DFT results

OH-terminated α-cristobalite SiO2(101) bearing 4.9 single Si–OH groups per square nanometer, O atom (in C2H6InO3; bonded to 2 O) of the adsorbed product of the step O-InMe2* + O3 → O-InMe(CH2-OOOH)* (earlier: InMe3 binds at O-H and loses Me as CH4), areal coverage of 0.61 per square nanometer by PBEsol ΔSCF on r2SCAN+rVV10 geometries (remark: its lab check passed, but had no case like this; the product may have lower forms; less sure, as electrons probably drifted into a level that the hole pulls down) -> O 1s core-level binding energy (CLBE, from the surface's pre-adsorption vacuum level, aligned to one measured peak) 540.29 eV, O 1s binding energy shift relative to the substrate peak 2.35 eV